Calculated properties

r2SCAN on HSE06 geometries predicts that a pair made of a Sc substitutional on Zr and a Nb substitutional on Zr in monoclinic ZrO2 (space group P21/c) (charge -1, spin 1/2, about C1 symmetry, nucleus: O with 1 Nb at 1.96 Å, 1 Sc at 2.11 Å and 1 Zr at 2.12 Å, 1.96 Å from the atom with the most spin) has a quadrupole coupling eQVzz/h of ¹⁷O of 1.71 MHz and a net spin on the atom (in its Voronoi cell) of 0.025 electrons. r2SCAN on HSE06 geometries gives C on O's site next to Sc on Hf's site in HfO2 (space group Pca21) (charge 0, spin 1/2, on the O site with 3 Hf at a mean 2.10 Å, about C1 symmetry, nucleus: O with 1 C at 1.42 Å, 1 Sc at 2.06 Å and 1 Hf at 2.14 Å, 1.42 Å from the atom with the most spin) (remark: this charge is never the stable one; the electron may be partly the host's own) a quadrupole coupling eQVzz/h of ¹⁷O of -7.54 MHz and a net spin on the atom (in its Voronoi cell) of 0.118 electrons.